DFT results

HSE06 run on TiCoGe, (10-10) surface slab, about 10 Å thick, orientation given in the ordered crystal's axes, with nickel in place of the outermost cobalt finished: computed band gap = 0.00 eV
r2SCAN run on Sr2Pt3AuGe4 (P-4m2), In substitutional on Au (In_Au), 1-in-4 replacement finished: density of states N(E) averaged over approximately EF ± 0.4 eV = 0.410 states/eV per atom
vdW-DF3-opt1 run on BaPd2Al9 (P6/mmm), neutral vacancy on the Pd sublattice (V_Pd), pure-element reservoirs, 24-atom supercell (remark: doubtful: it includes the strain energy of another functional's geometry) finished: formation enthalpy = 1.80 eV
r2SCAN run on CaSb7Te6 (R3m), pair in the far arrangement finished: pair interaction energy (negative = attractive) = 2.098 eV
PET-OMat-S (machine-learned potential) run on HfTi2GeO8 (Cm), Bi substitutional on Ti (Bi_Ti) (5-fold site), 1-in-6 replacement finished: substitutional energy = 6.83 eV
GAM run on Ta5V2C7 (R-3m), W substitutional on Ta (W_Ta) (site 3 of 3), W doping level: 6.67% finished: density of states N(E) averaged over approximately EF ± 0.4 eV = 0.409 states/eV per atom
HISS run on AcHO2 (P2_1), (100) face, 12.7 Å slab finished: ionization potential = 5.80 eV
MS0 run on Cs2SeCl6 (Fm-3m), (110) surface, 3.6 Å film (remark: doubtful: it includes the strain energy of another functional's geometry) finished: surface energy γ = 0.13 J/m^2
EAM (force field) run on Mg4Zr5 (I4/mmm), (100) face, 4.7 Å slab finished: surface energy γ = 1.41 J/m^2
r2SCAN run on AuCu2InSn4 (P-3m1), (11-20) surface, 10.8 Å film finished: vacuum work function = 4.40 eV
PBEsol run on Cs2UBr6 (Fm-3m), (111) surface, 19.1 Å film (remark: doubtful: the run may have ended in a false, metastable or unconverged electronic or spin state) finished: surface energy γ = 0.08 J/m^2
r²SCAN+D3(BJ) run on MoReS3Se (P2/m), ultrathin sheet, 3L finished: cleavage energy Ecl = 0.51 J/m^2